DFT results

At the r2SCAN level, MgZn2-type BaMg<sub>2</sub> shows a Ba-site V<sub>zz</sub> of 1.60 ×10²¹ V/m², a η<sub>Q</sub>(Ba) of 0.00, an absolute value of eQV_zz/h at the barium nucleus of 9.10 MHz and a highest-frequency Ba NQR line of 4.55 MHz.

According to r2SCAN, CaMg<sub>5</sub>Pt<sub>2</sub> (No. 71) has a Ca-site V<sub>zz</sub> of 3.82 ×10²¹ V/m², a η<sub>Q</sub>(Ca) of 0.08, an absolute value of eQV_zz/h at the calcium nucleus of 3.77 MHz and a highest-frequency Ca NQR line of 0.806 MHz.

At the r2SCAN+U level, RbFeF<sub>4</sub> (No. 123) shows a Rb-site V<sub>zz</sub> of 1.72 ×10²¹ V/m², a η<sub>Q</sub>(Rb) of 0.00, an absolute value of eQV_zz/h at the rubidium nucleus of 5.55 MHz, a highest-frequency Rb NQR line of 2.77 MHz, a Fe-site V<sub>zz</sub> of -6.33 ×10²¹ V/m² and a η<sub>Q</sub>(Fe) of 0.00.

According to r2SCAN, Rb<sub>3</sub>AcU<sub>2</sub>O<sub>9</sub> (No. 164) has an Ac-site V<sub>zz</sub> of -11.8 ×10²¹ V/m², a η<sub>Q</sub>(Ac) of 0.00, a U-site V<sub>zz</sub> of 11.9 ×10²¹ V/m² and a η<sub>Q</sub>(U) of 0.00.

At the r2SCAN+rVV10 level, C<sub>18</sub>H<sub>18</sub>O<sub>4</sub>S<sub>2</sub> (No. 5) shows a S-site V<sub>zz</sub> of -21.7 ×10²¹ V/m², a η<sub>Q</sub>(S) of 0.84, an absolute value of eQV_zz/h at the sulfur nucleus of 36.5 MHz and a highest-frequency S NQR line of 20.3 MHz.

According to r2SCAN+U, LaCu<sub>3</sub>Mn<sub>4</sub>O<sub>12</sub> (No. 204) has a La-site V<sub>zz</sub> of 0.00 ×10²¹ V/m², a Cu-site V<sub>zz</sub> of -10.5 ×10²¹ V/m², a η<sub>Q</sub>(Cu) of 0.14, an absolute value of eQV_zz/h at the copper nucleus of 55.8 MHz, a highest-frequency Cu NQR line of 28.0 MHz and a Mn-site V<sub>zz</sub> of -0.79 ×10²¹ V/m².

According to r2SCAN, Fe<sub>2</sub>Co<sub>4</sub>Zn<sub>2</sub>C (No. 139) has a Zn-site V<sub>zz</sub> of -0.14 ×10²¹ V/m², a η<sub>Q</sub>(Zn) of 0.00, an absolute value of eQV_zz/h at the zinc nucleus of 0.416 MHz, a highest-frequency Zn NQR line of 0.125 MHz, a C-site V<sub>zz</sub> of -0.20 ×10²¹ V/m² and a η<sub>Q</sub>(C) of 0.00.

At the r2SCAN+rVV10 level, C<sub>6</sub>H<sub>4</sub>Cl<sub>2</sub>N<sub>2</sub>NiO (No. 13) shows a Cl-site V<sub>zz</sub> of -10.6 ×10²¹ V/m², a η<sub>Q</sub>(Cl) of 0.36, an absolute value of eQV_zz/h at the chlorine nucleus of 20.9 MHz and a highest-frequency Cl NQR line of 10.7 MHz.

At the r2SCAN level, Ca<sub>3</sub>LaIr (No. 12) shows a La-site V<sub>zz</sub> of 12.2 ×10²¹ V/m², a η<sub>Q</sub>(La) of 0.52, an absolute value of eQV_zz/h at the lanthanum nucleus of 60.5 MHz and a highest-frequency La NQR line of 12.6 MHz.

According to r2SCAN, Zr<sub>2</sub>RhZn (No. 123) has a Zn-site V<sub>zz</sub> of -1.37 ×10²¹ V/m², a η<sub>Q</sub>(Zn) of 0.00, an absolute value of eQV_zz/h at the zinc nucleus of 4.04 MHz and a highest-frequency Zn NQR line of 1.21 MHz.

According to r2SCAN, LaCu<sub>3</sub> (No. 59) has a La-site V<sub>zz</sub> of -6.13 ×10²¹ V/m², a η<sub>Q</sub>(La) of 0.03, an absolute value of eQV_zz/h at the lanthanum nucleus of 30.6 MHz and a highest-frequency La NQR line of 6.55 MHz.

According to r2SCAN, V<sub>2</sub>Co<sub>9</sub>Zn (No. 123) has a V-site V<sub>zz</sub> of 0.44 ×10²¹ V/m², a η<sub>Q</sub>(V) of 0.00, an absolute value of eQV_zz/h at the vanadium nucleus of 0.557 MHz, a highest-frequency V NQR line of 0.119 MHz, a Zn-site V<sub>zz</sub> of 0.68 ×10²¹ V/m² and a η<sub>Q</sub>(Zn) of 0.00.

According to r2SCAN+rVV10, K<sub>5</sub>CoO<sub>2</sub>Te (No. 123) has a Co-site V<sub>zz</sub> of 4.25 ×10²¹ V/m², a η<sub>Q</sub>(Co) of 0.00, an absolute value of eQV_zz/h at the cobalt nucleus of 43.2 MHz, a highest-frequency Co NQR line of 9.26 MHz, an O-site V<sub>zz</sub> of 0.61 ×10²¹ V/m² and a η<sub>Q</sub>(O) of 0.00.

According to r2SCAN+rVV10, Cs2RbTl3I6 (C2/m) has a Cs-site V<sub>zz</sub> of -2.34 ×10²¹ V/m², a η<sub>Q</sub>(Cs) of 0.27, an absolute value of eQV_zz/h at the cesium nucleus of 0.194 MHz, a highest-frequency Cs NQR line of 0.041 MHz, a Rb-site V<sub>zz</sub> of -1.36 ×10²¹ V/m² and a η<sub>Q</sub>(Rb) of 0.23.

At the r2SCAN+rVV10 level, Rb4OCl (C2/c) shows an O-site V<sub>zz</sub> of -0.58 ×10²¹ V/m², a η<sub>Q</sub>(O) of 0.05, an absolute value of eQV_zz/h at the oxygen nucleus of 0.360 MHz, a highest-frequency O NQR line of 0.108 MHz, a Cl-site V<sub>zz</sub> of -0.74 ×10²¹ V/m² and a η<sub>Q</sub>(Cl) of 0.28.

According to r2SCAN, Cu<sub>4</sub>NiSi<sub>2</sub>S<sub>7</sub> (No. 1) has a Ni-site V<sub>zz</sub> of -6.45 ×10²¹ V/m², a η<sub>Q</sub>(Ni) of 0.88, an absolute value of eQV_zz/h at the nickel nucleus of 25.3 MHz and a highest-frequency Ni NQR line of 14.2 MHz.

At the r2SCAN level, Gd<sub>2</sub>OS<sub>2</sub> (No. 14) shows an O-site V<sub>zz</sub> of -0.95 ×10²¹ V/m², a η<sub>Q</sub>(O) of 0.40, an absolute value of eQV_zz/h at the oxygen nucleus of 0.591 MHz and a highest-frequency O NQR line of 0.172 MHz.

At the r2SCAN level, La<sub>2</sub>RuZn<sub>3</sub> (No. 166) shows a La-site V<sub>zz</sub> of -2.17 ×10²¹ V/m², a η<sub>Q</sub>(La) of 0.00, an absolute value of eQV_zz/h at the lanthanum nucleus of 10.8 MHz, a highest-frequency La NQR line of 2.31 MHz, a Ru-site V<sub>zz</sub> of 0.27 ×10²¹ V/m² and a η<sub>Q</sub>(Ru) of 0.00.

According to r2SCAN, CaNbAl<sub>11</sub> (No. 12) has a Ca-site V<sub>zz</sub> of -3.00 ×10²¹ V/m², a η<sub>Q</sub>(Ca) of 0.13, an absolute value of eQV_zz/h at the calcium nucleus of 2.96 MHz, a highest-frequency Ca NQR line of 0.633 MHz, a Nb-site V<sub>zz</sub> of 3.50 ×10²¹ V/m² and a η<sub>Q</sub>(Nb) of 0.29.

According to r2SCAN+rVV10, RbAgPuSe2S (P21/m) has a Rb-site V<sub>zz</sub> of -1.31 ×10²¹ V/m², a η<sub>Q</sub>(Rb) of 0.50, an absolute value of eQV_zz/h at the rubidium nucleus of 4.23 MHz, a highest-frequency Rb NQR line of 2.20 MHz, an Ag-site V<sub>zz</sub> of 0.61 ×10²¹ V/m² and a η<sub>Q</sub>(Ag) of 0.37.

At the r2SCAN+rVV10 level, BaCuGa (P-1) shows a Ba-site V<sub>zz</sub> of -4.61 ×10²¹ V/m², a η<sub>Q</sub>(Ba) of 0.83, an absolute value of eQV_zz/h at the barium nucleus of 26.3 MHz, a highest-frequency Ba NQR line of 14.6 MHz, a Cu-site V<sub>zz</sub> of -3.46 ×10²¹ V/m² and a η<sub>Q</sub>(Cu) of 0.87.

At the r2SCAN level, In<sub>2</sub>AlN<sub>3</sub> (No. 36) shows an In-site V<sub>zz</sub> of 2.44 ×10²¹ V/m², a η<sub>Q</sub>(In) of 0.05, an absolute value of eQV_zz/h at the indium nucleus of 45.6 MHz, a highest-frequency In NQR line of 7.60 MHz, an Al-site V<sub>zz</sub> of 0.166 ×10²¹ V/m² and a η<sub>Q</sub>(Al) of 0.33.

According to r2SCAN+rVV10, Mn4CrTe8 (C2/m) has a Cr-site V<sub>zz</sub> of -0.42 ×10²¹ V/m², a η<sub>Q</sub>(Cr) of 0.06, an absolute value of eQV_zz/h at the chromium nucleus of 1.51 MHz and a highest-frequency Cr NQR line of 0.756 MHz.

According to r2SCAN+U, α-NaFeO<sub>2</sub> (No. 166) has a Na-site V<sub>zz</sub> of -1.14 ×10²¹ V/m², a η<sub>Q</sub>(Na) of 0.00, an absolute value of eQV_zz/h at the sodium nucleus of 2.86 MHz, a highest-frequency Na NQR line of 1.43 MHz, a Fe-site V<sub>zz</sub> of 2.23 ×10²¹ V/m² and a η<sub>Q</sub>(Fe) of 0.00.

At the r2SCAN level, LaRhPtGa2 (P4/nmm) shows a La-site V<sub>zz</sub> of 1.21 ×10²¹ V/m², a η<sub>Q</sub>(La) of 0.00, an absolute value of eQV_zz/h at the lanthanum nucleus of 6.01 MHz, a highest-frequency La NQR line of 1.29 MHz, a Rh-site V<sub>zz</sub> of 9.39 ×10²¹ V/m² and a η<sub>Q</sub>(Rh) of 0.00.

According to r2SCAN, Sr<sub>2</sub>Zn<sub>3</sub>Al<sub>5</sub> (No. 72) has a Sr-site V<sub>zz</sub> of 2.33 ×10²¹ V/m², a η<sub>Q</sub>(Sr) of 0.07, an absolute value of eQV_zz/h at the strontium nucleus of 17.2 MHz and a highest-frequency Sr NQR line of 2.87 MHz.

At the r2SCAN level, TlH2AsO4 (I-42d) shows an As-site V<sub>zz</sub> of 1.19 ×10²¹ V/m², a η<sub>Q</sub>(As) of 0.00, an absolute value of eQV_zz/h at the arsenic nucleus of 8.91 MHz, a highest-frequency As NQR line of 4.46 MHz, an O-site V<sub>zz</sub> of 12.5 ×10²¹ V/m² and a η<sub>Q</sub>(O) of 0.49.

According to r2SCAN, ZrCu2 (P6/mmm) has a Zr-site V<sub>zz</sub> of 6.48 ×10²¹ V/m², a η<sub>Q</sub>(Zr) of 0.00, an absolute value of eQV_zz/h at the zirconium nucleus of 27.6 MHz, a highest-frequency Zr NQR line of 8.27 MHz, a Cu-site V<sub>zz</sub> of 5.86 ×10²¹ V/m² and a η<sub>Q</sub>(Cu) of 0.00.

According to r2SCAN, NiAuZn (No. 11) has a Ni-site V<sub>zz</sub> of 1.39 ×10²¹ V/m², a η<sub>Q</sub>(Ni) of 0.18, an absolute value of eQV_zz/h at the nickel nucleus of 5.46 MHz, a highest-frequency Ni NQR line of 2.74 MHz, a Zn-site V<sub>zz</sub> of 2.12 ×10²¹ V/m² and a η<sub>Q</sub>(Zn) of 0.47.

At the r2SCAN+rVV10 level, C<sub>14</sub>H<sub>10</sub>F<sub>3</sub>NO (No. 2) shows an O-site V<sub>zz</sub> of -15.3 ×10²¹ V/m², a η<sub>Q</sub>(O) of 0.25, an absolute value of eQV_zz/h at the oxygen nucleus of 9.48 MHz, a highest-frequency O NQR line of 2.81 MHz, a N-site V<sub>zz</sub> of -7.17 ×10²¹ V/m² and a η<sub>Q</sub>(N) of 0.24.

According to r2SCAN, Sr3Pt4In4 (Immm) has an In-site V<sub>zz</sub> of -7.38 ×10²¹ V/m², a η<sub>Q</sub>(In) of 0.45, an absolute value of eQV_zz/h at the indium nucleus of 138 MHz and a highest-frequency In NQR line of 22.6 MHz.

At the r2SCAN level, Mg<sub>2</sub>PtGa (No. 194) shows a Mg-site V<sub>zz</sub> of -0.69 ×10²¹ V/m², a η<sub>Q</sub>(Mg) of 0.00, an absolute value of eQV_zz/h at the magnesium nucleus of 3.30 MHz, a highest-frequency Mg NQR line of 0.989 MHz, a Ga-site V<sub>zz</sub> of 15.1 ×10²¹ V/m² and a η<sub>Q</sub>(Ga) of 0.00.